Computed values

transition-state theory on r2SCAN+rVV10 (no better than guessing on published processes) predicts that the initial uptake of bis(ethylcyclopentadienyl)ruthenium after the inhibitor bis(dimethylamino)dimethylsilane (100 Pa; a layer with a one-molecule gap in each cell wherever it stays, which leaves SiOCH with none) on TiN(111), with a full layer of O in the places of the next N, and H on one O in three versus methylated amorphous SiO2 (a model of SiOCH), with 2.8 Si-CH3 and 1.4 OH per nm² (precursor at 10 Pa) (remark: this method missed its lab check on sticking probabilities; first steps on ideal surfaces, not a film's selectivity; one patch of a glass that a learned potential made; the slab may have a lower form; this approach missed its lab check on selectivity; uptake on SiOCH may be too high; uptake on oxidised TiN is rough) has a log10 of the uptake rate on oxidised TiN over that on SiOCH (250 °C) of 4.3 and a log10 of the uptake rate on oxidised TiN over that on SiOCH (350 °C) of 2.8.